Calculated properties

The point defect Cr_Zr in t-zirconium dioxide was studied in r²SCAN (remark: this charge state isn't settled), where its distance from the Cr atom to its nearest neighbour, O (charge +2) equals 1.67 Å, its displacement of the Cr atom from the lattice site (charge +2) equals 0.00 Å, its distance from the Cr atom to its nearest neighbour, O (charge +1) equals 1.73 Å, its displacement of the Cr atom from the lattice site (charge +1) equals 0.00 Å, its distance from the Cr atom to its nearest neighbour, O (charge -4) equals 2.06 Å and its displacement of the Cr atom from the lattice site (charge -4) equals 0.17 Å.